{"compound": "molybdenum monocarbide", "system": "film with its surfaces parallel to the (10-10) planes, about 8 Å thick, with As for the outermost C", "method": "RPBE", "mean density of states in a window of roughly ±0.2 eV centred on EF [states/eV per atom]": 0.721}